Calculated properties

## zirconium diselenide (P-3m1, no. 164), -1.5% uniaxial strain along [11-20]
PBE+D3(BJ) results
lattice constant a: 3.728 Å
lattice constant c: 6.026 Å
density: 5.758 g/cm³
mean distance to the nearest neighbour: 2.674 Å
shortest distance from Zr to its first shell of neighbours: 2.674 Å
longest distance from Zr to its first shell of neighbours: 2.684 Å
measured: unstrained ZrSe2 (CdI2 type, P-3m1): a = 3.79, c = 6.18 Å; unstrained ZrSe2 (hexagonal, P-3m1): density = 5.48 g/cm³

## CdPbO2, sheet, +2% biaxial strain in its plane
PBE+D3 results
hole mass (harmonic mean over directions): 0.583 m_e
energy relative to the unstrained cell: 6.243 meV/atom
mean in-plane stress, positive in tension: 1.081 N/m